A Zn atom (bonded to 4 O; 2.42 Å from the defect) (the lower in coupling of 2 such) at interstitial H (charge +1; as a hydroxyl; nearest metals In at 2.3 Å, Zn at 2.4 Å, Zn at 2.4 Å, Ga at 2.7 Å and In at 2.8 Å) in amorphous InGaZnO4 generated with a cooling rate of 3 K/ps was studied in DFT (r2SCAN) (remark: such values missed their lab check; a learned potential made the glass; includes a lasting rearrangement of the glass; the sign means little, as η is near 1), where its C_Q(⁶⁷Zn) equals -22.3 MHz and its asymmetry parameter η of the electric field gradient tensor equals 0.99. A Zn atom (bonded to 3 O; to 4 O without the defect; 1.83 Å from the defect) at an O vacancy (charge 0; the missing O was bonded to 2 In and 2 Zn; nearest metals In at 1.6 Å, Zn at 1.8 Å, Zn at 2.1 Å, In at 2.3 Å and Ga at 3.7 Å) in amorphous In-Ga-Zn oxide (In:Ga:Zn = 5:1:6) was studied in DFT (r2SCAN) (remark: such values missed their lab check; a learned potential made the glass; the sign means little, as η is near 1), where its C_Q(⁶⁷Zn) equals 27.5 MHz and its asymmetry parameter η of the electric field gradient tensor equals 0.91. A Zn atom (bonded to 4 O; 2.47 Å from the defect) at an O vacancy holding two H (charge +2; as one H on metal and a hydroxyl; the missing O was bonded to 2 In and 2 Zn; nearest metals Zn at 1.8 Å, In at 2.1 Å, In at 2.4 Å, Zn at 3.0 Å and Ga at 3.4 Å) in amorphous multicomponent oxide with In, Ga and Zn cations in a mole ratio of 1:1:2 was studied in DFT (r2SCAN) (remark: such values missed their lab check; a learned potential made the glass), where its C_Q(⁶⁷Zn) equals -16.5 MHz and its asymmetry parameter η of the electric field gradient tensor equals 0.36.